Calculated properties

## α-cristobalite SiO₂(101) surface with 2.4 OSi(CH3)3 and 2.4 OH groups per nm², C atom (in a molecule with no bond to the surface; bonded to O and 2 C; one of 2 alike) of intact adsorbed acetylacetone (enol), coverage 0.61 per nm²
HSE06 ΔSCF on r2SCAN+rVV10 geometries results
remark: its lab check passed, but had no case like this; one of several forms of this termination; at best metastable, as a reacted form is lower
C 1s core ionization energy (relative to the vacuum level of the surface with no adsorbate, calibrated using one experimental peak): 292.62 eV

## p(2×1)-O/Mo(110) (0.5 ML, threefold hollow), C atom (in CH3; bonded to 3 H, and to 3 Mo of the surface) of reacted HfCp2Me2 (split into C11H13Hf (on O) and CH3 (on Mo)), coverage 0.89 per nm²
RPBE ΔSCF on r2SCAN+rVV10 geometries results
remark: its lab check passed, but had no case like this; other products may be lower
C 1s core-electron binding energy (CEBE) from E_F on a scale anchored to one measured line: 283.96 eV

## clean (0001) surface of ruthenium, C atom (in C2H6ClSi; bonded to 3 H and Si, and to Ru of the surface) of reacted SiMe2Cl2 (split into C2H6ClSi (on Ru) and Cl (on Ru)), coverage 0.99 per nm²
r2SCAN ΔSCF on r2SCAN+rVV10 geometries results
remark: its lab check passed, but had no case like this; other products may be lower
C 1s core-electron binding energy (CEBE) from E_F on a scale anchored to one measured line: 283.69 eV

## hydroxylated m-HfO₂(1̄11) slab with 2.3 singly coordinated and 2.3 bridge-bonded OH groups per nm² of surface, C atom (bonded to 2 H, N and C) of intact adsorbed (3-aminopropyl)triethoxysilane, coverage 0.76 per nm²
HSE06 ΔSCF on r2SCAN+rVV10 geometries results
remark: its lab check passed, but had no case like this; partly dissociated, with a bond stretched by over 18%; a bond of the surface opens
C 1s core ionization energy (relative to the vacuum level of the surface with no adsorbate, calibrated using one experimental peak): 291.11 eV